Calculated properties

crystal  space group  method  remark  ω_max(Γ) [cm⁻¹]
nickel perrhenate (NiRe2O8)  P-3m1, No. 164  PBE+U+D3  without LO-TO splitting  1022
rhombohedral LAO  -  hybrid DFT (HSE06)  without LO-TO splitting  770
SnP4F2  Pm, No. 6  r²SCAN+rVV10  without LO-TO splitting  468
Si3O7H2  C2, No. 5  r²SCAN+rVV10  without LO-TO splitting  3347
BaPa2O6  P-3m1  DFT (r2SCAN)  without LO-TO splitting  712
beryllium fluoride (BeF2)  I-4m2, No. 119  DFT (r2SCAN)  without LO-TO splitting  948
SnZrF6  R-3, No. 148  r²SCAN+U  without LO-TO splitting  599